DFT results

EuGa2Se2S2 [Cccm] was studied in r2SCAN+U, where its mean spins with what they induce (Eu) equals 6.98 μB.